Simulation summary

bilayer of GaSe-type Ga2SSe (S-Ga-Ga-Se from the bottom) on HfS2 with its upper layer shifted 1/6 of the cell's long diagonal from AbC CaaC stacking, sites lettered from the bottom, anions in capitals, strained to a common lattice, AbC AbbA is at 1/3; r²SCAN+rVV10 (remark: not checked against measurements); energy relative to AbC AbbA stacking: 45.12 meV per unit cell; interlayer distance between facing atomic planes: 3.443 angstrom; electrostatic potential difference (vacuum above minus vacuum below): 282.9 mV